DFT results

La₂O₆SrZr (R3), Ta replacing Zr, 1/4 substitution by PBEsol+U => net spin magnetic moment per cell 1 μB, highest spin magnetic moment among all atomic sites 0.425 μB
TaIrZn2 (F-43m), Al substituting for Zn (next to 4 Ir and 4 Zn), 1 in 16 by PBEsol (remark: doubtful: the moment doesn't fit the electron count, so bands are partly filled on this k-mesh) => net spin magnetic moment per cell 0.587 μB, highest spin magnetic moment among all atomic sites 0.048 μB
ilmenite-type magnesium titanate, Mo replacing Ti, 1/8 substitution by PBEsol => net spin magnetic moment per cell 2 μB
Au₈Cr (I4/mmm), Pt replacing Au (next to 10 Au and 2 Cr), 1/24 substitution by PBEsol (remark: doubtful) => net spin magnetic moment per cell 13.02 μB
rhenium dioxide trifluoride (ReO₂F₃) (P2₁/c), Mo replacing Re, 1/8 substitution by r²SCAN => net spin magnetic moment per cell 1 μB, highest spin magnetic moment among all atomic sites 0.760 μB
titanium trisulfide (TiS₃) (P2₁/m), Au replacing Ti, 1/8 substitution by TASK => net spin magnetic moment per cell 1 μB, highest spin magnetic moment among all atomic sites 0.210 μB
titanium dioxide-II (Pbcn), Ag replacing Ti, x_Ag = 12.5% by r²SCAN => net spin magnetic moment per cell 1 μB, highest spin magnetic moment among all atomic sites 0.348 μB
CaCl₆CsMn (C2), neutral Cs self-interstitial, simulation box of 27 atoms by AM05 => net spin magnetic moment per cell 13 μB, highest spin magnetic moment among all atomic sites 4.461 μB